First-principles data

1. La4Ag5Sb7 in I-42m: r²SCAN+rVV10 interband imaginary permittivity ε″ at 3 eV 17, interband imaginary permittivity ε″ at 5 eV 8.0